First-principles data

r2SCAN+rVV10 predicts that a free-standing ZrO2 slab (parent phase: antipolar orthorhombic Pbca, orientation: (210), cation layers: 8) (planes indexed using lattice constants 10.1, 5.3, 5.1 Å, after adsorption of 6 H2O on each face of the 74 Å² cell) (remark: not checked against measurements) has a mean cation Bader charge in cation layer 1 (counted from the surface, mean of both faces) of 2.70 e, a mean cation Bader charge in cation layer 2 (counted from the surface, mean of both faces) of 2.68 e, a mean cation Bader charge in cation layer 3 (counted from the surface, mean of both faces) of 2.68 e and a mean cation Bader charge in cation layer 4 (counted from the surface, mean of both faces) of 2.68 e.
r2SCAN+rVV10 predicts that an isolated slab with 10 metal-atom layers built from bulk ferroelectric Pca21 HfO2 in the (111) orientation (spontaneous polarization along c, positive termination gains 1 F⁻ and negative termination has 1 O swapped for F, both per 45 Å²) (remark: not checked against measurements) has a mean cation Bader charge in cation layer 1 (counted from the polarization's positive face) of 2.65 e, a mean cation Bader charge in cation layer 2 (counted from the polarization's positive face) of 2.66 e, a mean cation Bader charge in cation layer 3 (counted from the polarization's positive face) of 2.66 e, a mean cation Bader charge in cation layer 4 (counted from the polarization's positive face) of 2.66 e, a mean cation Bader charge in cation layer 5 (counted from the polarization's positive face) of 2.66 e and a mean cation Bader charge in cation layer 6 (counted from the polarization's positive face) of 2.66 e.
r2SCAN+rVV10 gives an isolated slab of 6 cation layers cleaved from bulk rutile GeO2 (P42/mnm) along the (101) plane (2 O per face swapped for 2 F each, both faces, 2×1 cell of area 46 Å²) (remark: not checked against measurements) a mean cation Bader charge in cation layer 1 (counted from the surface, mean of both faces) of 2.58 e, a mean cation Bader charge in cation layer 2 (counted from the surface, mean of both faces) of 2.59 e and a mean cation Bader charge in cation layer 3 (counted from the surface, mean of both faces) of 2.59 e.
r2SCAN+rVV10 predicts that a free-standing (100) film of 6 cation layers cut from rutile (P42/mnm) TiO2 (2×2 cell, with 1 × (O replaced by 2 Cl) on each face per 54 Å² cell) (remark: not checked against measurements) has a mean cation Bader charge in cation layer 1 (counted from the surface, mean of both faces) of 2.25 e, a mean cation Bader charge in cation layer 2 (counted from the surface, mean of both faces) of 2.34 e and a mean cation Bader charge in cation layer 3 (counted from the surface, mean of both faces) of 2.35 e.
r2SCAN+rVV10 gives the 8-cation-layer free-standing (100) slab of NaCl-type ZnO (Fm-3m) (4 adsorbed H2O per face in a 2×2 cell (36 Å²)) (remark: not checked against measurements) a mean cation Bader charge in cation layer 1 (counted from the surface, mean of both faces) of 1.34 e, a mean cation Bader charge in cation layer 2 (counted from the surface, mean of both faces) of 1.32 e, a mean cation Bader charge in cation layer 3 (counted from the surface, mean of both faces) of 1.32 e and a mean cation Bader charge in cation layer 4 (counted from the surface, mean of both faces) of 1.32 e.
r2SCAN+rVV10 gives an unsupported 8-cation-layer slab model of the (01-12) surface of α-Al2O3 (corundum, R-3c) (Miller indices based on a 4.8 × 4.8 × 13.0 Å unit cell, replacement of 3 O with 2 N, 1 such per 24 Å² cell on each surface) (remark: not checked against measurements) a mean cation Bader charge in cation layer 1 (counted from the surface, mean of both faces) of 2.43 e, a mean cation Bader charge in cation layer 2 (counted from the surface, mean of both faces) of 2.46 e, a mean cation Bader charge in cation layer 3 (counted from the surface, mean of both faces) of 2.51 e and a mean cation Bader charge in cation layer 4 (counted from the surface, mean of both faces) of 2.52 e.